Computed values

- Ag segregant at the Al-terminated Cu(111)/α-Al2O3(0001) coincidence interface, Cu-site substitutional solute 1.6 Å off the interface plane, 1 solute per 0.72 nm², 13:4 surface-cell ratio, 13.9° in-plane rotation, Al2O3 under -4.2% and -4.2% strain: r2SCAN (remark: not checked against measurements; an idealized interface, with no sites tried inside the Al2O3; the cell's two interfaces act on each other across the thin layer) energy change on moving the solute from a substitutional site in bulk Cu to the segregation site -0.28 eV
- amorphous In-Ga-Zn oxide (In:Ga:Zn = 2:1:3), Ga atom (bonded to 4 O; to 5 O without the defect; 3.24 Å from the defect) at an O vacancy (charge +2; the missing O was bonded to 1 In, 1 Ga and 2 Zn; nearest metals Zn at 1.8 Å, In at 2.1 Å, Zn at 2.5 Å, Ga at 2.7 Å and Zn at 3.1 Å): r2SCAN (remark: not checked against measurements; a learned potential made the glass; includes a lasting rearrangement of the glass; without the cell's charged background, about 0.2 eV higher per unit of positive charge; with the core hole its sign may differ) initial-state ΔBE(Ga 1s) vs. the Ga mean in the defect-free film 0.26 eV, Ga 1s BE shift (initial state only, same atom, defective minus pristine) 0.22 eV
- amorphous phase of HfO2, reaction Hf-O + HBr → Hf-Br + H-O of one molecule with one Hf-O bond, one scissile bond of 2.21 Å selected for a low-lying transition state, with 7 O around the target Hf and 3 Hf around the leaving O, whose other bonds are at 93° and 122° to it: PBE0-D3(BJ) on r2SCAN+rVV10 geometries (remark: the same calculation in r2SCAN+rVV10 missed its lab check on reaction energies; a learned potential made the glass; other bonds change too; the search is unsure in glasses with a metal; the molecule splits at another bond first; the attacked bond doesn't fully break) E(product) − E(empty glass) − E(free molecule) 1.08 eV
- Y-substituted m-phase Hf0.5Zr0.5O2 (P21/c) with an Y cation fraction of 18.8% and a compensating O-vacancy fraction of 4.69%, 0 GPa, Hf13Zr13Y6O61 quasirandom supercell, single configuration: r2SCAN+rVV10 (remark: not checked against measurements) BH 179 GPa, Hill-averaged shear modulus 86 GPa
- Σ17(410)[001] STGB in diamond-cubic C: HSE06 (remark: not checked against measurements) separation energy 7.62 J m-2
- single Al adatom at a B-type step on Al(111) with In in every other edge site: transition-state theory on PBEsol with r2SCAN+rVV10's prefactor (remark: the same calculation in r2SCAN+rVV10 missed its lab check on barriers; the adatom is metastable, as it's lower once it enters or rearranges the surface; the added element's arrangement is assumed) hopping rate per path for step descent at 25 °C 2700 s⁻¹, hopping rate per path for step descent at 100 °C 170000 s⁻¹, hopping rate per path for step descent at 250 °C 2e+07 s⁻¹, hopping rate per path for step descent at 400 °C 2.8e+08 s⁻¹
- InGaZnO4 (amorphous, initially bare) after HF adsorption to a surface coverage of 7.7 per square nanometer, simulation cell with a 1.16 nm² cross-section parallel to the surface: r2SCAN+rVV10 (remark: a rebuilt layer, which a real surface needn't reach; one patch of a glass that a learned potential made) mean Bader charge before modification of surface O bonded to 1 H of the added atoms -1.24 e, average Bader charge on surface O atoms with 1 added H, after surface modification -1.25 e, mean length of the intact back bonds to Ga, In, Zn before the modification (surface O bonded to 1 H of the added atoms) 1.910 Å, mean length of the intact back bonds to Ga, In, Zn after the modification (surface O bonded to 1 H of the added atoms) 2.000 Å
- Si–Si bond cleavage in the silicon cluster model SiH2(SiH3)-SiH3 by OH⁻ in the presence of N(CH3)4⁺ in aqueous solution, associative mechanism, 3 additional explicit waters, preformed etchant complex at 1 mol/L: LC-ωPBE-D3(BJ)/SMD//B3LYP-D4 (remark: this method missed its lab check; the change with temperature is unreliable) log10 of the pseudo-first-order Eyring rate constant per bond in s⁻¹ at 80 °C and 1 mol/L preassociated etchant 1.3
- cyclo[CH(O)CH2CH2CHCHCH2CH2CH]_ads → cyclo[CCH2CH2CH(O)CHCH2CH2CH]_ads + H_ads at the ruthenium (0001) surface: rev-vdW-DF2 (remark: this method missed its lab check) transition-state energy relative to the adsorbed reactant 0.14 eV
- β-Ga2O3 [C2/m], Os on Ga's site, in its lowest form at each charge: HSE06 (remark: not checked against measurements) ε(+/0) − Ev 3.39 eV, rate of change with pressure of ET − EV for the (+1/0) level 7 meV/GPa, pressure coefficient of the depth of the (+1/0) charge transition level below the conduction band edge 39 meV/GPa
- polar orthorhombic Pca2₁ Hf0.5Zr0.5O2 with Al on an Hf site paired with a vacant O site at the 180° domain wall on (010), tetragonal pattern maintained, in-register polar layers, cation planes alternating along the c axis, defect charge +1, sites (0, 0, 0) and (0.25, -0.25, -0.25) in nonpolar parent coordinates, O site with CN = 3, DW area per defect 53 Å², DW motion keeping each O in its cation tetrahedron: HSE06 on r2SCAN+rVV10 geometries (remark: not checked against measurements; the wall slides freely from some places; uncorrected for its images' field, which can attract the wall) Ea for domain-wall motion past the defect (overall, easy direction) 0.496 eV, overall DW propagation barrier across the defect site (harder direction) 0.592 eV
- dissociation of adsorbed Ta(HF)NF2 to adsorbed TaNF2 and HF on N-terminated ε-TaN(10-11): optB88-vdW//rev-vdW-DF2 (remark: the same calculation in rev-vdW-DF2 missed its lab check; freeing the products takes more than this barrier; a reactant or product has no intact minimum; further bonds break past the saddle) transition-state energy relative to the adsorbed reactant 0.10 eV
- Ti(N(CH3)2)3Cp adsorbed on Si-terminated C49-TiSi2(021) (axes a < c < b): detailed balance with unit sticking on rev-vdW-DF2 (remark: this method missed its lab check on binding energies) log10 of the desorption rate constant in s⁻¹ at 200 °C 8.7, log10 of the desorption rate constant in s⁻¹ at 300 °C 10.7, log10 of the desorption rate constant in s⁻¹ at 400 °C 12.1
- hydroxylated (-111) surface of monoclinic ZrO2 with 4.5 bridging OH groups per nm², O atom (in C6H18N3O3Zr; bonded to C and O) of the adsorbed product of the step O-Zr(NMe2)3* + O3 → O-Zr(NMe2)2(NMeCH2-OOOH)* (earlier: Zr(NMe2)4 binds at O-H and loses NMe2 as HNMe2), adsorption density 0.75 nm⁻²: HSE06 ΔSCF on r2SCAN+rVV10 geometries (remark: not checked against measurements; the product may have lower forms; less sure, as electrons probably drifted into a level that the hole pulls down) O 1s XPS chemical shift referenced to the O-bonded O atom of gas-phase O3 -3.29 eV
- non-crystalline In–Ga–Zn oxide with [In]:[Ga]:[Zn] = 1:2:1, O atom (neighbours Ga at 1.81 Å (which has 4 O), In at 2.18 Å (5 O), In at 2.18 Å (6 O); 2.78 Å from the defect) at an O vacancy (charge +1; the missing O was bonded to 1 In, 1 Ga and 1 Zn; nearest metals In at 1.9 Å, Zn at 2.0 Å, Ga at 2.7 Å, Zn at 3.4 Å and Ga at 3.5 Å): HSE06 on r2SCAN geometries (remark: not checked against measurements; a learned potential made the glass; it may ionize in a larger cell; this form is never the stable one in HSE06) one-third of the trace of the ¹⁷O hyperfine tensor -52.6 MHz, ¹⁷O hyperfine principal value (smallest in magnitude) -45.4 MHz, oxygen-17 principal hyperfine parameter A of intermediate magnitude -45.4 MHz, principal ¹⁷O hyperfine coupling constant of largest magnitude -67.0 MHz
- non-crystalline In–Ga–Zn oxide with [In]:[Ga]:[Zn] = 3:2:1, O atom (bonded to 3 In and 1 Ga; 3.84 Å from the defect) at interstitial H (charge +1; as a hydroxyl; nearest metals Ga at 2.4 Å, In at 2.6 Å, In at 2.9 Å, In at 2.9 Å and In at 3.1 Å): HSE06 on r2SCAN geometries (remark: such values missed their lab check; a learned potential made the glass; includes a lasting rearrangement of the glass) ¹⁷O quadrupolar coupling constant C_Q 3.64 MHz
- an adlayer of CH3 on Al-terminated Al3Ta(110), 1.4 nm² cell: optB88-vdW//rev-vdW-DF2 (remark: not checked against measurements; the surface itself rearranges; at best metastable in rev-vdW-DF2) mean energy of adsorption per adsorbed species at 10.0 nm⁻² (more negative = stronger binding, zero = unbound) -1.68 eV
- reaction Cu(P(CH3)3)(acac)* → Cu(CH3C(O)CHC(CH2)O)(P(CH3)3)* + H* on Al-terminated θ-CuAl2(001), acac: acetylacetonate: r2SCAN+rVV10//rev-vdW-DF2 (remark: the same calculation in rev-vdW-DF2 missed its lab check; a bond is so stretched that an adsorbate may be little more than its pieces; a reactant or product has no intact minimum) transition-state energy relative to the adsorbed reactant 1.81 eV
- ScAl3 [#221], Al on the Sc site: RPBE + defect scattering theory (remark: not checked against measurements) residual resistivity per atomic percent in the dilute limit 11.2 μΩ cm per at.%
- bare Ir(111) slab, O atom (in O3Ru; bonded to Ru) of reacted RuO4 (split into O3Ru (on Ir) and O (on Ir)), adsorption density 0.98 nm⁻²: r2SCAN ΔSCF on r2SCAN+rVV10 geometries (remark: not checked against measurements; other products may be lower) O 1s XPS chemical shift referenced to O bonded to Ru in the free RuO4 molecule after addition of the adsorbate-free surface's work function -4.47 eV, initial-state contribution to the O 1s core-level shift relative to O bonded to Ru in gas-phase RuO4, with the work function of the adsorbate-free surface added -0.90 eV, screening term in ΔEB(O 1s) relative to Ru-bound O in RuO4(g), with the adsorbate-free work function φ added to the Fermi-referenced EB -3.57 eV
- reaction Co(SiCl3)(CO)3(g) → Co(SiCl3)(CO)2(g) + CO(g): r2SCAN-D4//ωB97X-D3(BJ) (remark: not checked against measurements; the double hybrid and the other functionals disagree; a ground state's spin is unsure) bond cleavage energy at 0 K 2.09 eV
- t-phase Hf0.5Zr0.5O2 (P42/nmc) with 3.12% Sr (cation-site basis) and 1.56% compensating O vacancies (O-site basis), in-plane lattice fixed to the polar phase's (001) plane at -3% biaxial strain, most stable orientation of this phase, one Zr16Hf15SrO63 special quasirandom structure: LDA (remark: not checked against measurements) computed band gap (counting any defect levels) 3.91 eV
- an extra Si atom in amorphous W2C, relaxed from the largest voids, mean over sites: PBEsol on r2SCAN geometries (remark: not checked against measurements; a learned potential made the glass; the glass settled further at some sites) solution energy with bulk silicon as the reference state -0.03 eV
- gas-phase reaction SiI2(CH3)2 → C2H6 + SiI2: optB88-vdW//PBE0-D3(BJ) (remark: not checked against measurements) ΔHr(T = 298 K) 170.6 kJ mol⁻¹
- wurtzite AlN(0001) film sandwiched between two Pt(111) electrodes under short-circuit boundary conditions, 8 cation layers thick, fcc Pt strained to match the film, abrupt interfaces, single domain: RPBE on r2SCAN+rVV10 geometries (remark: the same calculation in HSE06 missed its lab check; an electrode reconstructed) electron barrier height for polarization directed away from the interface 3.03 eV, n-type Schottky barrier with polarisation pointing towards the interface 3.02 eV, EF − EV at the interface that the polarisation points away from 1.30 eV, hole injection barrier at the electrode to which the polarization points 1.32 eV
- bare buckled-dimer Ge(100), p(2×2) cell, following chlorine adsorption to 4.7 × 10¹⁴ cm⁻², reaction 1/2 Cl2(g) → Cl(surface), simulation cell with a 1.28 nm² cross-section parallel to the surface: RPBE//r2SCAN+rVV10 (remark: r2SCAN+rVV10 missed its lab check on metals) coverage-averaged reaction energy, 0 → this coverage -1.77 eV, average reaction energy from 3.1 per nm² to this coverage -1.71 eV
- AlB2-type NbB2 [#191]: r2SCAN + Boltzmann transport (remark: this method missed its lab check) electron-phonon resistivity at 673 K along [100] 26.2 μΩ·cm, electron-phonon resistivity at 673 K along [001] 25.6 μΩ·cm, directionally averaged electron-phonon resistivity at 673 K 26.0 μΩ·cm
- Mo((CH3)3CN)2(N(CH3)2)2 adsorbed on Si-terminated Mo3Si(110): r2SCAN+rVV10//rev-vdW-DF2 (remark: the same calculation in rev-vdW-DF2 missed its lab check on binding energies) harmonic-oscillator adsorption free energy at 10 Pa, 200 °C -1.38 eV, harmonic-oscillator adsorption free energy at 10 Pa, 300 °C -0.97 eV, harmonic-oscillator adsorption free energy at 10 Pa, 400 °C -0.57 eV
- CoSi2 [#225], cubic fluorite, shear plane (001), shear direction [110], all other σij = 0: r2SCAN (remark: the structure may change to another form before the highest stress; past the first instability in r2SCAN) shortest Co–Si bond length at peak stress among bonds present in the unstrained crystal 2.18 Å, maximum Co–Si bond length at peak stress (bonds as defined in the unstrained crystal) 2.66 Å, shortest Si–Si bond length at peak stress among bonds present in the unstrained crystal 2.41 Å, largest separation of initially neighboring silicon atoms at the highest stress reached 3.05 Å
- Ta-N scission by HCl at an oxidized Ta nitride surface (aqueous, cluster model TaO(OH)2-NHTaO(OH)2), 3 further explicit waters, etchant at 1 mol/L, its parts already together: ωB97M-V/SMD//B3LYP-D4 (remark: this method missed its lab check; includes the metal's uptake of water; the metal may hold too few waters; forms with a further bridge, which can be much lower, were left out) reactant complex (RC) electronic energy relative to infinitely separated reactants -201.4 kJ mol⁻¹, electronic energy of the product complex relative to the isolated reactants -252.9 kJ mol⁻¹
- Ni2Si [#62], off-center F on Ni's site, Ni 4c site with nearest-neighbor Si at 2.29 Å: r2SCAN + defect scattering theory (remark: not checked against measurements) isotropic average of the dilute-limit defect resistivity per at.% 24.6 μΩ cm per at.%, dρ_0,a/dc (c → 0) 23.4 μΩ cm per at.%, specific residual resistivity along the b axis (dilute limit) 22.7 μΩ cm per at.%, dilute-limit defect resistivity per at.% for current along c 27.7 μΩ cm per at.%
- diamond cubic Si [Fd-3m], Al on Si's site next to Al on Si's site, charge -1, spin 1/2, about D3d symmetry, nucleus: Si with 4 Si at 2.35 to 2.36 Å, 7.59 Å from the atom with the most spin, mean of 6 alike: HSE06 spin density integrated over the atom's Voronoi cell 0.006 electrons, Np↑ − Np↓ in the atom's PAW sphere 0.002 electrons